- amorphous InGaZnO4, O atom (bonded to 1 In, 1 Ga and 1 Zn; 3.73 Å from the defect) at interstitial H (charge +1; as a hydroxyl; nearest metals Ga at 2.4 Å, Zn at 2.4 Å, Zn at 2.5 Å, Zn at 2.8 Å and Ga at 2.9 Å): HSE06 on r2SCAN geometries (remark: such values missed their lab check; a learned potential made the glass) ¹⁷O quadrupolar coupling constant C_Q -3.13 MHz